At the r2SCAN on HSE06 geometries level, a nitrogen-for-oxygen substitution in hexagonal lanthanum(III) oxide (charge 0, spin 1/2, on the O site with 6 La at a mean 2.73 Å, about D3d symmetry, nucleus: O with 4 La at 2.37 to 2.43 Å, 3.14 Å from the atom with the most spin, mean of 6 alike) (remark: in a test radical the isotropic part was over 25% off the all-electron value) shows an isotropic ¹⁷O hyperfine coupling a of -1.03 MHz and an axial ¹⁷O hyperfine coupling b (A∥ = a + 2b) of -1.36 MHz.

At the DD-PBE0 on HSE06 geometries level, a molybdenum-for-hafnium substitution in monoclinic hafnium dioxide (space group P2₁/c) (charge 0, spin 1, about C1 symmetry, nucleus: O with 3 Hf at 2.16 to 2.24 Å and 1 Mo at 2.19 Å, 2.19 Å from the atom with the most spin) shows an isotropic ¹⁷O hyperfine coupling a of 1.41 MHz, an axial ¹⁷O hyperfine coupling b (A∥ = a + 2b) of 1.93 MHz, a quadrupole coupling eQVzz/h of ¹⁷O of -1.69 MHz and a net spin on the atom (in its Voronoi cell) of 0.021 electrons.

At the DFT-HSE06 level, the oxygen-carbon pair (Oᵢ–C_Al) in alpha-aluminium oxide (charge 0, spin 1/2, about C1 symmetry, nucleus: O with 1 C at 1.20 Å, part of the defect, 1.84 Å from the atom with the most spin) (remark: this charge is never the stable one) shows an isotropic ¹⁷O hyperfine coupling a of -135 MHz, an axial ¹⁷O hyperfine coupling b (A∥ = a + 2b) of -46.8 MHz, a quadrupole coupling eQVzz/h of ¹⁷O of 8.37 MHz, a field-gradient asymmetry η of 0.47, a net spin on the atom (in its Voronoi cell) of 0.244 electrons and a net s spin on the atom (in its PAW sphere) of 0.017 electrons.

According to PBEsol on HSE06 geometries, the hydrogen-vacancy pair (Hᵢ–V_O) in α-quartz silicon dioxide (space group P3₂21) (charge 0, spin 1/2, about C1 symmetry, nucleus: O with 2 Si at 1.62 to 1.63 Å, 1.63 Å from the atom with the most spin) (remark: this charge is never the stable one) has an isotropic ¹⁷O hyperfine coupling a of -54.2 MHz, an axial ¹⁷O hyperfine coupling b (A∥ = a + 2b) of -11.1 MHz, a quadrupole coupling eQVzz/h of ¹⁷O of -4.52 MHz and a net spin on the atom (in its Voronoi cell) of 0.071 electrons.

At the DFT-HSE06 level, the vacancy-nitrogen pair (V_Zn–N_O) in wurtzite zinc(II) oxide (space group P6₃mc) (charge -2, spin 1/2, about Cs symmetry, nucleus: O with 4 Zn at 1.95 to 2.03 Å, 3.12 Å from the atom with the most spin, mean of 2 alike) shows an isotropic ¹⁷O hyperfine coupling a of -2.06 MHz, an axial ¹⁷O hyperfine coupling b (A∥ = a + 2b) of -1.37 MHz, a quadrupole coupling eQVzz/h of ¹⁷O of 0.69 MHz, a field-gradient asymmetry η of 0.35, a net spin on the atom (in its Voronoi cell) of 0.005 electrons and a net p spin on the atom (in its PAW sphere) of 0.005 electrons.

According to PBEsol on HSE06 geometries, a copper-for-hafnium substitution in monoclinic HfZrO₄ (hafnium zirconate) (space group Pc) (polar orthorhombic phase, Hf and Zr in alternate (001) planes, charge 0, spin 3/2, about C1 symmetry, nucleus: O with 1 Cu at 2.03 Å, 1 Hf at 2.36 Å and 1 Zr at 2.37 Å, 2.03 Å from the atom with the most spin) (remark: a lower, rearranged state exists) has an isotropic ¹⁷O hyperfine coupling a of -21.2 MHz, an axial ¹⁷O hyperfine coupling b (A∥ = a + 2b) of -28.3 MHz, a quadrupole coupling eQVzz/h of ¹⁷O of -8.42 MHz and a net spin on the atom (in its Voronoi cell) of 0.789 electrons.

At the PBEsol on HSE06 geometries level, the oxygen-oxygen pair (Oᵢ–Oᵢ) in β-gallia (space group C2/m) (charge -1, spin 1/2, about Ci symmetry, nucleus: O with 1 O at 1.30 Å and 1 Ga at 1.97 Å, part of the defect and with the most spin, mean of 2 alike) (remark: this charge is never the stable one) shows an isotropic ¹⁷O hyperfine coupling a of -20.9 MHz, an axial ¹⁷O hyperfine coupling b (A∥ = a + 2b) of -72.0 MHz and a net spin on the atom (in its Voronoi cell) of 0.406 electrons.

According to PBEsol on HSE06 geometries, a vacancy of O in monoclinic ZrO2 (space group P21/c) (charge -1, spin 1/2, on the O site with 4 Zr at a mean 2.21 Å, about C1 symmetry, nucleus: O with 4 Zr at 2.13 to 2.30 Å, 3.94 Å from the atom with the most spin) has an isotropic ¹⁷O hyperfine coupling a of -0.69 MHz, an axial ¹⁷O hyperfine coupling b (A∥ = a + 2b) of -3.24 MHz, a quadrupole coupling eQVzz/h of ¹⁷O of -1.29 MHz and a net spin on the atom (in its Voronoi cell) of 0.043 electrons.

At the DFT-HSE06 level, an yttrium-for-titanium substitution in anatase titania (charge +1, spin 1, about D2d symmetry, nucleus: O with 2 Ti at 2.13 to 2.14 Å and 1 Y at 2.33 Å, with the most spin, mean of 2 alike) (remark: a lower, rearranged state exists) shows an isotropic ¹⁷O hyperfine coupling a of -24.2 MHz, an axial ¹⁷O hyperfine coupling b (A∥ = a + 2b) of -65.2 MHz, a quadrupole coupling eQVzz/h of ¹⁷O of -14.7 MHz, a field-gradient asymmetry η of 0.30, a net spin on the atom (in its Voronoi cell) of 0.896 electrons and a net s spin on the atom (in its PAW sphere) of 0.013 electrons.

According to DFT-HSE06, the vacancy-carbon pair (V_O–C_N) in sinoite (disilicon dinitride oxide) (charge +2, spin 1/2, about C1 symmetry, nucleus: O with 2 Si at 1.61 to 1.63 Å, 2.77 Å from the atom with the most spin) has an isotropic ¹⁷O hyperfine coupling a of -18.9 MHz, an axial ¹⁷O hyperfine coupling b (A∥ = a + 2b) of -3.28 MHz, a quadrupole coupling eQVzz/h of ¹⁷O of -5.12 MHz, a field-gradient asymmetry η of 0.10, a net spin on the atom (in its Voronoi cell) of 0.021 electrons and a net s spin on the atom (in its PAW sphere) of 0.002 electrons.

According to PBEsol on HSE06 geometries, a nitrogen-for-oxygen substitution in zircon-type hafnium orthosilicate (charge +2, spin 1/2, about C1 symmetry, nucleus: O with 1 N at 1.41 Å, 1 Si at 1.77 Å and 2 Hf at 2.46 to 2.49 Å, 1.41 Å from the atom with the most spin) (remark: a lower, rearranged state exists) has an isotropic ¹⁷O hyperfine coupling a of -12.3 MHz, an axial ¹⁷O hyperfine coupling b (A∥ = a + 2b) of -14.2 MHz, a quadrupole coupling eQVzz/h of ¹⁷O of -11.9 MHz and a net spin on the atom (in its Voronoi cell) of 0.075 electrons.

According to DD-PBE0 on HSE06 geometries, an oxygen interstitial defect in 4H-carborundum (4H polytype, charge +1, spin 1/2, about Cs symmetry, nucleus: O with 1 C at 1.39 Å and 2 Si at 1.76 Å, part of the defect, 1.39 Å from the atom with the most spin) has an isotropic ¹⁷O hyperfine coupling a of -2.65 MHz, an axial ¹⁷O hyperfine coupling b (A∥ = a + 2b) of -9.95 MHz, a quadrupole coupling eQVzz/h of ¹⁷O of 9.90 MHz and a net spin on the atom (in its Voronoi cell) of 0.054 electrons.

At the DFT-HSE06 level, a sulfur-for-oxygen substitution in monoclinic InGaZnO₄ (indium gallium zinc oxide) (space group P2/m) (Ga and Zn ordered in rows, charge +1, spin 1/2, on the O site with 2 Ga and 2 Zn at a mean 2.03 Å, about Cs symmetry, nucleus: O with 1 Zn at 1.95 Å and 3 In at 2.17 to 2.18 Å, 2.94 Å from the atom with the most spin) (remark: this charge is never the stable one) shows an isotropic ¹⁷O hyperfine coupling a of -16.5 MHz, an axial ¹⁷O hyperfine coupling b (A∥ = a + 2b) of -11.8 MHz, a quadrupole coupling eQVzz/h of ¹⁷O of -0.85 MHz, a field-gradient asymmetry η of 0.35, a net spin on the atom (in its Voronoi cell) of 0.069 electrons and a net s spin on the atom (in its PAW sphere) of 0.003 electrons.

At the DFT-HSE06 level, a nitrogen-for-oxygen substitution in rutile germanium oxide (charge 0, spin 1/2, about C2v symmetry, nucleus: O with 3 Ge at 1.88 to 1.92 Å, 2.69 Å from the atom with the most spin, mean of 4 alike) shows an isotropic ¹⁷O hyperfine coupling a of -6.60 MHz, an axial ¹⁷O hyperfine coupling b (A∥ = a + 2b) of -3.39 MHz, a quadrupole coupling eQVzz/h of ¹⁷O of 7.85 MHz, a field-gradient asymmetry η of 0.06, a net spin on the atom (in its Voronoi cell) of 0.018 electrons and a net s spin on the atom (in its PAW sphere) of 0.001 electrons.